First-principles data

## tantalum (Ta) (space group Im-3m), in tension along [110], other stresses relaxed
r2SCAN results
remark: past the first instability in r2SCAN
d(Ta–Ta) (most elongated Ta–Ta bond, tensile strain ε = 10%): 3.002 angstrom
d(Ta–Ta) (most elongated Ta–Ta bond, tensile strain ε = 12.5%): 3.044 angstrom
d(Ta–Ta) (most elongated Ta–Ta bond, tensile strain ε = 15%): 3.093 angstrom
d(Ta–Ta) (most elongated Ta–Ta bond, tensile strain ε = 17.5%): 3.142 angstrom
d(Ta–Ta) (most elongated Ta–Ta bond, tensile strain ε = 20%): 3.198 angstrom
d(Ta–Ta) (most elongated Ta–Ta bond, tensile strain ε = 22.5%): 3.247 angstrom